formula, space group, method, remark, result
RbInP₂O₇ (rubidium indium diphosphate), "P2₁/c, monoclinic", "an optimally tuned hybrid (PBE-based, with a spin-orbit correction)", -, "computed excess of the least direct gap over the band gap, by the optimally tuned hybrid 0.05 eV"
NdKS₂, "R3̄m, rhombohedral", HSEsol, 4f levels left out, computed least direct gap 3.56 eV
Mo₃Ni₂K₈O₁₆, "P1, triclinic", r2SCAN+U, -, density 2.91 g/cm³; energy above competing phases 41 meV/atom
Mg₂AsN₃, "Cmc2₁, orthorhombic", r2SCAN, -, density 3.83 g/cm³; energy above competing phases -139 meV/atom; cohesive energy 4.10 eV/atom
Al₂Hg₅Cl₈, "P1̄, triclinic", r2SCAN+D4, -, volume 27.4 Å³/atom
Co₂Sr₃O₅Cl₂, "I4/mmm, tetragonal", r2SCAN linear response, -, magnon bandwidth by linear response 206 meV; Curie-Weiss temperature by linear response -1443 K; magnon speed by linear response 71.9 km/s; mean-field Néel temperature by linear response 1308 K
BiLi₂Cs, "Pmmn, orthorhombic", HSEsol, -, computed band gap 0.90 eV
FeAg₂O₃, "C2/m, monoclinic", PBE+U, -, net moment 0.00 μB/atom
perovskite-type rubidium niobate, "Amm2, orthorhombic", r2SCAN+U, -, computed least direct gap 3.67 eV
InGePN₄, "I4̄, tetragonal", r2SCAN, -, energy of formation -0.34 eV/atom
orthorhombic dibismuth triselenide, "Pnma, orthorhombic", r2SCAN+rVV10, -, net moment 0.00 μB/atom
Ni₄Zr₃Sb₂As₂, "I4̄2m, tetragonal", HSE06, -, computed least direct gap 1.36 eV
Ga₃Rh, "Cmcm, orthorhombic", PBE, -, density 8.03 g/cm³; energy above competing phases -20 meV/atom; cohesive energy 3.84 eV/atom; states at Fermi level 0.33 per eV per atom
InCu₄Gd, "F4̄3m, cubic", r2SCAN, -, volume 15.6 Å³/atom
RhKCs₂F₆, "Fm3̄m, cubic", "PBEsol, quasi-harmonic to first order", -, mean linear thermal expansion at 300 K by PBEsol 29.6 10⁻⁶/K; mean Grüneisen parameter at 300 K by PBEsol 1.63
ZnSrOF₂, "Cmcm, orthorhombic", r2SCAN+rVV10, -, volume 12.9 Å³/atom
ordered Cs₀.₅Rb₀.₅TcI₃, "Fm3̄m, cubic", HSE06, -, computed band gap 1.94 eV
VNaCl₃, "Cmcm, orthorhombic", r2SCAN+U+rVV10, -, computed band gap 2.97 eV
Hg₃O₅Te, "P3m1, trigonal", r2SCAN+rVV10, -, energy of formation -0.57 eV/atom
HfCrF₆, "P1̄, triclinic", r2SCAN+U, -, bulk modulus 9 GPa
RbAlMo2O8, P-3m1, DD-r2SCANH with spin-orbit coupling, -, computed band gap 7.34 eV
CsPuO4, Pmmm, "PET-OMat, harmonic (on a structure that the potential relaxed and DFT didn't)", -, "lowest optical phonon at Γ (negative if imaginary) by a learned potential -15 cm⁻¹; highest phonon at Γ without the LO shift by a learned potential 842 cm⁻¹; lowest phonon among the waves that double the cell (negative if imaginary) by a learned potential -314 cm⁻¹; most imaginary phonon (negative, or 0 if there is none) by a learned potential -314 cm⁻¹; top of the phonon spectrum by a learned potential 842 cm⁻¹"
K3NiO2(SeO3), P-1, r2SCAN+U, -, density 2.87 g/cm³; energy above competing phases 90 meV/atom
ZnRb₂Cs₂P₂, "R3̄m, rhombohedral", HSEsol, -, computed band gap 1.36 eV